crystal & symmetry & case & theory & remark & result \\
\hline
dititanium nitride & No. 136 & interstitial S (S(i)) diffusion, at rest S takes a site of N and pushes that atom out, at the highest saddle for diffusion in three dimensions, S next to 6 Ti and 1 N, host N displaced off the lattice sites & r2SCAN & - & minimum S-Ti distance 2.17 Å; minimum S-N distance 2.80 Å; S distance to the closest unrelaxed Ti site (occupied sites only) 1.66 Å; separation between the sulfur atom and the closest vacant nitrogen lattice site 2.2 Å \\
a Si dangling bond (backed by three Si) with B in place of the Si near the interface of Si2N2O on Si(001) & - & 1.0 Å into the Si from interface 2 & HISS & one site in one model; the same calculation in HSE06 missed its lab check & 0/-1 trap level above the silicon valence band edge 1.15 eV \\
splitting of surface-bound Si2H6 into adsorbed SiH3SiH2 and one hydrogen adatom on the silicon-terminated (112) face of tetragonal MoSi2 precovered with 4.8 chlorine atoms per square nanometer & - & 1.24 nm² cell & RPBE//rev-vdW-DF2 & the surface itself rearranges; the layer rearranges into a higher form than its reference, and a lower one may exist; only an estimate, as no saddle converged; the reactant is unbound in this method, so this means little & activation energy (Ea) relative to the adsorbed reactant state 0.94 eV \\
pristine Cu(111) surface & - & reaction Si2H6 → SiH3* + SiH3* (dissociative adsorption), 0.88 nm² cell & rev-vdW-DF2//r2SCAN+rVV10 & r2SCAN+rVV10 missed its lab check on barriers; the saddle may be that of another motion & activation barrier relative to the adsorbed state 0.13 eV; TS energy vs. separated reactants -0.72 eV; ΔE‡_rev -0.01 eV; ΔE‡_overall, largest rise from any state to a subsequent one 0.14 eV \\
amorphous mixed oxide of indium, gallium and zinc in the atomic proportions 2:1:3 & - & O atom (bonded to 1 In, 2 Ga and 1 Zn; 3.56 Å from the defect) at an O vacancy (charge +2; the missing O was bonded to 1 In, 1 Ga and 2 Zn; nearest metals Zn at 2.1 Å, Zn at 2.3 Å, In at 2.4 Å, Ga at 2.4 Å and Zn at 3.3 Å) & HSE06 on r2SCAN geometries & such values missed their lab check; a learned potential made the glass & ¹⁷O C_Q 2.35 MHz \\
sinoite (disilicon dinitride oxide) & - & complex of Al replacing Si and H at an interstitial site, in its lowest form at each charge & DD-r2SCAN & the supercell may bias an open shell's anisotropy; not checked against measurements & sensitivity of the defect formation energy to biaxial tensile strain in the (001) plane, charge state +1, electron chemical potential at the VBM -24 meV/%; first derivative of the defect formation energy with respect to tensile strain, [100] uniaxial stress, q = +1, Fermi level pinned at the top of the valence band -8 meV/% \\
a bilayer of ZrSSe (S-Zr-Se from the bottom) on PtSe2 in AbC AbC stacking & - & sites lettered from the bottom, anions in capitals, strained to a common lattice & r2SCAN+rVV10 & not checked against measurements & valence-band maximum (VBM) energy referenced to the upper vacuum level, at a fraction 0.21 of the path from Γ to K -5.968 eV; proportion of the valence-band-edge state localised in layer 1 from the bottom 85 %; proportion of the valence-band-edge state localised in layer 2 from the bottom 15 %; energy of the conduction band bottom at M with the top-side vacuum level set to zero -5.244 eV; CBM weight on layer 1 from the bottom 2 %; CBM weight on layer 2 from the bottom 98 % \\
aqueous reaction Ti(OH)3-OSi(OH)3 + HF (Ti–O cleavage, Ti silicate cluster model) & - & 3 further explicit waters, etchant at 1 mol/L, a path on which the metal first binds the new group & ωB97M-V/SMD//B3LYP-D4 & this method missed its lab check; includes the metal's uptake of water; the metal may hold too few waters; forms with a further bridge, which can be much lower, were left out & ΔG(separated reactants → product complex) at 25 °C -12.9 kJ mol⁻¹ \\
baddeleyite (zirconium oxide) & - & Sr replacing Zr, net spin 2 μB at charge +2 and 1 μB at charge +1, in a metastable form at charge +1 & HISS + one-dimensional multiphonon theory with HSE06 coupling & the same atoms are lower as another defect; the host also self-traps holes; from an extrapolated curve; such values missed their lab check badly, and real capture can be far faster & direct non-radiative multiphonon capture cross-section for holes at room temperature, defect initially in charge state +1 5.8e-17 cm² \\
β-silicon nitride & No. 176 & complex of C replacing Si and C replacing Si, net spin 1 μB at charge -1 and 0 μB at charge -2, in a metastable form at charge -2 & DD-r2SCAN & one charge is never the lowest (negative U); such values missed their lab check & vertical emission energy for radiative electron capture at charge state -1 0.85 eV; vertical defect-to-conduction-band transition energy, initial charge -2 2.86 eV; vertical photoluminescence energy for hole capture at charge -2 4.09 eV; vertical hole photoionization energy of the defect in charge state -1 6.10 eV \\
amorphous In-Ga-Zn oxide (In:Ga:Zn = 4:1:1) & - & In atom (bonded to 6 O; 3.89 Å from the defect) at an O vacancy with one H 3.2 Å away (charge -1; as H on metal; the missing O was bonded to 2 In, 1 Ga and 1 Zn; the metals nearest to the vacant site are Ga at 1.5 Å, In at 1.9 Å, In at 2.1 Å, Ga at 3.7 Å and In at 3.8 Å) & r2SCAN & such values missed their lab check, which had only other elements; a learned potential made the glass; it may ionize in a larger cell; metals trap two of the electrons, and in HSE06 such forms are almost never as stable as charge +1; includes a lasting rearrangement of the glass & C_Q(¹¹⁵In) 195 MHz; ηQ 0.58 \\
α-aluminium oxide & - & complex of Hf replacing Al and H at an interstitial site, charge -2, atom: Al with 3 O at 1.79 to 1.84 Å, 2.1 Å from the defect & r2SCAN ΔSCF & such values missed their lab check, which had only other elements & binding-energy shift of the Al 2p photoemission peak from its position in the defect-free material -2.64 eV; Al 2p initial-state CLS vs. defect-free bulk -2.04 eV; core-hole screening component of the aluminum 2p XPS chemical shift vs. the defect-free crystal -0.60 eV \\
initially bare Rh(111), after adsorbing 8.0 Br per nm² & - & 0.75 nm² cell & r2SCAN+rVV10 & from a provisional projection; r2SCAN+rVV10's magnetism here may be an artefact & mean ICOHP of the intact Rh–Rh back bonds before modification, for surface Rh bonded to 1 Br of the added atoms -1.27 eV; mean ICOHP of the intact Rh–Rh back bonds after modification, for surface Rh bonded to 1 added Br -1.20 eV \\
Hf–N bond-breaking step in wet etching of surface-oxidized hafnium nitride by aqueous H2O2 (Hf(OH)3-NHHf(OH)3 cluster, no O–O scission) & - & 3 further explicit waters, etchant at 1 mol/L, a path on which the metal first binds the new group & r2SCAN-D4/SMD//B3LYP-D4 & this method missed its lab check; includes the metal's uptake of water; the metal may hold too few waters; forms with a further bridge, which can be much lower, were left out & Gibbs energy of activation Δ‡G for TS1 measured from the isolated reactants (formation of the Hf-O bond, 25 °C) -140.6 kJ mol⁻¹; ΔG(separated reactants → Int2) at 25 °C, with the bond still intact and a new ligand other than water on the metal -189.4 kJ mol⁻¹; free-energy change from the separated reactants to the third intermediate at 25 °C (scissile bond intact, incoming non-water group coordinated to the metal) -190.6 kJ mol⁻¹; Gibbs free energy change at 25 °C on going from the separated reactants to transition state 4 (breaking of the Hf-N bond) -128.3 kJ mol⁻¹ \\
the reaction SiCl3N(CH3)2* → SiCl2N(CH3)2* + Cl* on Si-terminated Mo5Si3(110) & - & - & optB88-vdW//rev-vdW-DF2 & the same calculation in rev-vdW-DF2 missed its lab check; the saddle is mainly another motion than the bond's breaking & activation energy (Ea) relative to the adsorbed reactant state 0.53 eV; TS energy vs. gas-phase reactant -0.19 eV \\
Ba-doped antipolar orthorhombic Pbca HfO2 with 6.25% Ba on the cation sites and 3.12% charge-compensating O vacancies on the O sites & - & clamped to the polar phase's (001) plane at +2% biaxial strain, in its own lowest orientation, one quasi-random Hf30Ba2O62 cell & r2SCAN & not checked against measurements & smallest pseudocubic lattice constant 4.959 Å; intermediate edge length of the pseudocubic cell 5.130 Å; longest pseudocubic lattice parameter 5.401 Å \\
monoclinic hafnium dioxide & - & complex of Lu replacing Hf and Zr replacing Hf, charge +1, spin 1, about C1 symmetry, nucleus: O with 2 Hf at 2.12 to 2.13 Å, 1 Zr at 2.17 Å and 1 O at 2.34 Å, 5.04 Å from the atom with the most spin & HSE06 & - & p-projected spin magnetization within the atom's PAW sphere 0.391 electrons \\
Nb_Hf-doped HfS2 (P-3m1) at 4.17% site fraction, 6.2×10²⁰ Nb/cm³ & - & bulk layered crystal, periodic array of neutral dopants, at the undoped r2SCAN+rVV10 lattice, site symmetry 2/m, no spin-orbit coupling & TASK on r2SCAN+rVV10 geometries & not checked against measurements; another form is close in energy, and other methods may prefer it & theoretical second-lowest majority-spin impurity band in the forbidden gap, mean energy relative to the valence band edge 1.54 eV; theoretical bottom of the second-lowest majority-spin impurity band in the gap above the valence band edge 1.46 eV; theoretical second-lowest majority-spin in-gap impurity band, top above E_VBM 1.59 eV; occupation fraction of the 2nd-lowest majority-spin gap-state band 0.0 %; Nb character of the second-lowest majority-spin impurity band in the band gap 61 %; projected weight on the niobium dopant's neighbours of the second-lowest majority-spin impurity band in the band gap 15 % \\
β-Ga2O3 & C2/m & Mg on Ga's site next to S on O's site, charge 0, spin 1/2, on the O site with 3 Ga at a mean 1.91 Å and the Ga site with 6 O at a mean 2.00 Å, about C1 symmetry, nucleus: Mg with 5 O at 1.97 to 2.14 Å and 1 S at 2.55 Å, part of the defect, 2.55 Å from the atom with the most spin & PBEsol on HSE06 geometries & this charge is never the stable one; the isotropic part lacks core polarization & isotropic HFCC of magnesium-25 -1.53 MHz; ²⁵Mg axial hyperfine parameter b (A∥ = a + 2b) -0.77 MHz \\
(101) surface of α-cristobalite SiO2 with 4.9 Q³ silanols/nm² & - & loss peak (mostly the O-H stretch of OH bonded to Si and Y) in the infrared difference spectrum (after less before, reacting groups only, field normal to the surface, 20 cm-1 line width) of the step Y-O-H* + HfCl4 → Y-O-HfCl3* + HCl (earlier: YCp3 binds at O-H and loses Cp as CpH, then H2O replaces the grafted group's Cp with OH, releasing CpH (twice)), 1.6 nm² cell & r2SCAN+rVV10 & not checked against measurements; one OH had gained or lost an atom beforehand, which the equation doesn't show; noisy force constants; the product may have lower forms & IR band strength lost per cell, taken as that of one line with the same peak amplitude 28 km/mol \\
amorphous InGaZnO4 of low density (4.75 g/cm³) & - & hydroxyl's O at interstitial H (charge +1) & r2SCAN with half a core hole & such values missed their lab check; a learned potential made the glass; some sites aren't minima in HSE06; some sites include a lasting rearrangement of the glass & ⟨ΔE_centroid⟩ (O K-edge XAS, same atom with defect minus without, mean over the 3 sites bonded to 2 In and 1 Ga) 1.48 eV; centroid shift of the O K-edge X-ray absorption, same atom with versus without the defect, mean over 3 sites bonded to 3 In 1.51 eV; ⟨ΔE_centroid⟩ (O K-edge XAS, same atom with defect minus without, mean over the 3 sites bonded to 1 In and 1 Ga) 1.44 eV; mean change in the first moment of the O K-edge absorption spectrum of each atom on introducing the defect, over the 4 O atoms bonded to 1 In, 1 Ga and 1 Zn 1.26 eV; ⟨ΔE_centroid⟩ (O K-edge XAS, same atom with defect minus without, mean over the 7 sites bonded to 1 In and 2 Zn) 1.34 eV \\
bare Ir(111) & - & band of the rock of CH3 bonded to C (mixed with the twist of CH2 bonded to C and Ir; the highest in wavenumber of 3 such; 2 modes per cell) at the reacting site after the step ZnEt* → Zn* + Et* (earlier: ZnEt2 dissociates at its bond to Et), 1.0 nm² cell & r2SCAN+rVV10 & such values missed their lab check in r2SCAN+rVV10; noisy force constants; the product may have lower forms & lowest harmonic normal-mode frequency within the band 1218 cm-1; ω_harm (highest mode of the band) 1229 cm-1 \\
oxygen-deficient Al-doped rutile TiO2 (2 Ti-site Al and 1 O vacancy in 8 f.u.) & - & lowest arrangement found, (001) film clamped to the lattice of RuO2, space group Cm, the ideal rutile cell's axes a ≤ b & LDA & not checked against measurements; the film keeps a shear from its dopants' order; undoped rutile TiO2 comes out much too soft; includes local shifts around the defects & ionic polarisation (point-charge model, formal valences) 10.5 μC/cm² \\
CH3OH adsorbed on the Si-terminated HfSi(210) surface (b < c < a) & - & - & RPBE//rev-vdW-DF2 & the same calculation in rev-vdW-DF2 missed its lab check on binding energies & adsorption free energy in the harmonic approximation at 200 °C and 10 Pa 0.58 eV; adsorption free energy in the harmonic approximation at 300 °C and 10 Pa 0.81 eV; adsorption free energy in the harmonic approximation at 400 °C and 10 Pa 1.04 eV \\